Simulation summary

Crystal, Symmetry, System, Method, Electron effective mass [mₑ], experiment
monoclinic Tl2NiMnO6, "P21/c, No. 14", -, "r2SCAN+U, without spin-orbit coupling, over all directions", 0.30, -
PdS2, R-3m, -, "r2SCAN+rVV10, without spin-orbit coupling, over all directions", 0.48, -
cubic LiSbSe2, "Fd-3m, No. 227", carriers: both, "HSE06 with spin-orbit coupling where it matters, over all directions", 0.31, -
Ca2InGa2GeSi2O12F, P21/m, -, "r2SCAN, without spin-orbit coupling, over all directions", 0.47, -
tetragonal Cd5OS4, "I-4m2, No. 119", -, "HSE06 with spin-orbit coupling where it matters, over all directions", 0.18, -
NaSbSe2, C2/c, carriers: both, "HSE06 with spin-orbit coupling where it matters, over all directions", 0.30, -
tetragonal In2GeSe, "I-42d, No. 122", carriers: electrons, "HSE06 with spin-orbit coupling where it matters, over all directions", 0.03, -
tetragonal Li2HgSiO4, "I-42m, No. 121", -, "r2SCAN, without spin-orbit coupling", 0.37, -
NaBiSe2, P41212, carriers: electrons, HSE06 with spin-orbit coupling where it matters, 0.27, -
rhombohedral In2SeS2, "R-3m, No. 166", -, "HSE06 with spin-orbit coupling where it matters, over all directions", 0.26, -
tetragonal ScSbSe3, "I4/m, No. 87", carriers: electrons, "HSE06 with spin-orbit coupling where it matters, over all directions", 0.54, -
TiO2, Fd-3m, -, "HSE06 with spin-orbit coupling where it matters, over all directions", 1.04, "TiO2 (anatase, I41/amd): electron mass 1 m_e (single crystal)"
monoclinic PbSn3O8, "P2, No. 3", carriers: both, "HSE06 with spin-orbit coupling where it matters, over all directions", 0.20, -
monoclinic In2Te3, "Cm, No. 8", carriers: both, "HSE06 with spin-orbit coupling where it matters, over all directions", 0.38, "In2Te3 (α, cubic, F-43m): electron mass 0.7 m_e"
hexagonal GaGeSe, "P63mc, No. 186", -, HSE06 with spin-orbit coupling where it matters, 0.13, -
MgHgCd2S4, I-42m, -, "r2SCAN, without spin-orbit coupling, over all directions", 0.20, -
rhombohedral InSiAsS, "R3m, No. 160", carriers: electrons, "HSE06 without spin-orbit coupling, over all directions", 0.35, -
hexagonal ordered GaSe0.5S0.5, "P63mc, No. 186", -, "HSE06 with spin-orbit coupling where it matters, over all directions", 0.48, -
orthorhombic ordered Sn0.25Ge0.75O2, "Immm, No. 71", -, "r2SCAN, without spin-orbit coupling, over all directions", 0.25, -
alpha-GeSe, Pnma, -, "HSE06 with spin-orbit coupling where it matters, over all directions", 0.27, -
rhombohedral Li4LuMgP3, "R3m, No. 160", -, "HSE06 with spin-orbit coupling where it matters, over all directions", 0.46, -
monoclinic Mg3(SeO4)2F2, "P21/c, No. 14", -, DFT (r2SCAN), 0.59, -
monoclinic Hf2TiS6, "C2/m, No. 12", carriers: electrons, "HSE06 with spin-orbit coupling where it matters, over all directions", 0.77, -
tetragonal KSbO(OH)4, "P4/m, No. 83", -, "r2SCAN, without spin-orbit coupling, over all directions", 0.43, -
Zn2InOF5, Pmn21, -, "r2SCAN+rVV10, without spin-orbit coupling, over all directions", 0.40, -
orthorhombic Sb2TeSe2, "Pnma, No. 62", carriers: electrons, "HSE06 with spin-orbit coupling where it matters, over all directions", 0.33, -
rhombohedral TlInF6, "R-3, No. 148", -, HSE06 with spin-orbit coupling where it matters, 0.53, -
monoclinic ZrTeSe2, "Pm, No. 6", -, "HSE06 with spin-orbit coupling where it matters, over all directions", 0.25, -
monoclinic In4O5(NO3)2, "C2/c, No. 15", carriers: electrons, HSE06 with spin-orbit coupling where it matters, 0.47, -
Li4YZnP3, R3m, -, "HSE06 with spin-orbit coupling where it matters, over all directions", 0.45, -
monoclinic MgZn4InAlO8, "Pm, No. 6", -, "r2SCAN, without spin-orbit coupling, over all directions", 0.32, -
hexagonal Ra2PbTiO6, "P63/mmc, No. 194", -, "r2SCAN, without spin-orbit coupling, over all directions", 0.30, -